Simulation summary

Crystal  Space group  System  Theory  Result
C2N2NiSSe  Cm  -  mBJ  largest local magnetic moment (spin contribution) 1.618 μ_B
Al6MoTi4W  C2/m  -  optB88-vdW  electronic DOS in a window of about ±0.4 eV centered on the Fermi energy 0.626 states/eV per atom
GeSc2Te  P63/mmc  +3.6% uniaxial deformation along [11-20]  hybrid DFT (HSE06)  computed band-gap energy 0.00 eV
Co3InN  Pm-3m  -  SOGGA  magnetic moment 0.51 μB/atom
CSi7  Amm2  (010) biaxial strain, ε = -3%  GFN1-xTB (tight binding)  electronic DOS in a window of about ±0.2 eV centered on the Fermi energy 0.187 states/eV per atom; E_strain 17.65 meV/atom; average in-plane stress (tensile positive) -4.833 GPa
Ca3P4Ru4Sr  I4mm  -  DFT (PBEsol)  aggregate shear-wave velocity V_S 2.817 km/s; Debye temperature from elastic constants 334.7 K
CGaTi3  Cmcm  -  WC  computed band-gap energy 0.00 eV
Ag2F5In  Immm  -  DFT (r2SCAN)  static ε_r 9.4
Cd3S2Se2Sn  Cmmm  -  PET-MAD-S 1.6 (machine-learned potential)  lowest optical phonon frequency at Γ (imaginary shown as negative) 26.36 1/cm
O9Sc5Y  P31m  -  SevenNet-0 (machine-learned potential)  heat of formation -3.47 eV per atom
Cr2Fe  P-3m1  at p = 2.5 GPa  PBEsol+SOC  computed band-gap energy 0.00 eV
Hg5SSeTe3  R3m  +2% uniaxial deformation along [0001]  SOGGA  V/N 31.4 Å^3/atom